Calculated properties

crystal & space group & system & theory & frequency at 50% cumulative lattice thermal conductivity [cm⁻¹] & frequency at 90% cumulative lattice thermal conductivity [cm⁻¹] \\
\hline
α-HfNBr & - & T/K = 300 & r²SCAN+rVV10 & 79 & 448 \\
D023 Pd$_{3}$In & - & T/K = 300 & DFT (r2SCAN) & 82 & 148 \\
monoclinic Ho$_{2}$HgO$_{4}$ & C2/m & T/K = 600 & DFT (r2SCAN) & 42 & 153 \\
rhombohedral RbDyS$_{2}$ & R$\bar{3}$m & T/K = 300 & r²SCAN+rVV10 & 57 & 106 \\
orthorhombic MgScCrS$_{4}$ & Imma & T/K = 300 & DFT (r2SCAN) & 54 & 146 \\
orthorhombic Cr$_{3}$C$_{2}$ & Pnma & T/K = 300 & DFT (r2SCAN) & 128 & 249 \\
monoclinic La$_{2}$SiO$_{5}$ & - & T/K = 600 & DFT (r2SCAN) & 50 & 195 \\
RbCuO & I4/mmm & at 300 K & DFT (r2SCAN) & 35 & 77 \\
orthorhombic Cu$_{3}$NbTe$_{2}$Se$_{2}$ & Cmm2 & T/K = 600 & r²SCAN+rVV10 & 35 & 66 \\
Ca2MnAs2 & Ibam & at 300 K & DFT (r2SCAN) & 46 & 132 \\
monoclinic Sr$_{6}$TeSe$_{3}$S$_{2}$ & C2/m & T/K = 300 & r²SCAN+rVV10 & 48 & 106 \\
laihunite (Fe$_{3}$Si$_{2}$O$_{8}$) & - & T/K = 300 & r²SCAN+U & 76 & 180 \\
monoclinic MnRhTiS$_{4}$ & Cm & T/K = 300 & DFT (r2SCAN) & 60 & 133 \\
cubic Sc$_{3}$Al$_{5}$O$_{12}$ & Ia$\bar{3}$d & T/K = 600 & DFT (r2SCAN) & 75 & 347 \\
trigonal LaCuZnP$_{2}$ & P3m1 & T/K = 600 & DFT (r2SCAN) & 59 & 100 \\
monoclinic Ca$_{2}$AlTaO$_{6}$ & P2$_{1}$/c & T/K = 600 & DFT (r2SCAN) & 84 & 381 \\
ScWO4 & Cmmm & at 600 K & r²SCAN+U & 96 & 280 \\
Cu2Ga2Se3S & C2 & at 300 K & DFT (r2SCAN) & 30 & 68 \\
monoclinic Ba$_{2}$VO(PO$_{4}$)$_{2}$ & C2/c & T/K = 300 & r²SCAN+U & 49 & 398 \\
trigonal ZnS & P3m1 & T/K = 300 & DFT (r2SCAN) & 52 & 103 \\
trigonal BaSr$_{2}$Bi$_{2}$ & P$\bar{3}$m1 & T/K = 300 & r²SCAN+rVV10 & 26 & 57 \\
GaCrSe3 & Pnma & at 300 K & DFT (r2SCAN) & 39 & 89 \\
SrBiVO5 & P-1 & at 600 K & DFT (r2SCAN) & 40 & 414 \\
monoclinic Rb$_{2}$MnP$_{2}$S$_{6}$ & P2$_{1}$/c & T/K = 300 & r²SCAN+rVV10 & 34 & 135 \\